tetragonal ordered LiCl0.8Br0.2 (space group I4/mmm) | r2SCAN+rVV10 | mean electron mass: 0.45 m_e
hexagonal WMoS2Se2 (space group P-6m2), (0001) in-plane biaxial strain of +1.5%, no out-of-plane cell relaxation | GFN1-xTB (tight binding) | mean electron mass: 0.55 m_e
monoclinic GaAlIn4Se3S3 (space group Cm), biaxial ε∥ = +2%, (001) plane | LDA (remark: doubtful) | mean electron mass: 0.23 m_e
PtS2, 2D form, in-plane strain: +2%, biaxial | PBEsol | mean electron mass: 0.39 m_e
trigonal Sc2LuLaO6 (space group P-3m1), (0001) in-plane biaxial strain of +1%, no out-of-plane cell relaxation | LAK | mean electron mass: 0.96 m_e
monoclinic KRbH4N2 (space group Pm) | AM05 | mean electron mass: 0.41 m_e
Mg2LaNbO6 (space group C2/m) | PBE | mean electron mass: 0.72 m_e
hexagonal BN, biaxial ε∥ = +3%, (0001) plane | rev-vdW-DF2 | mean electron mass: 0.52 m_e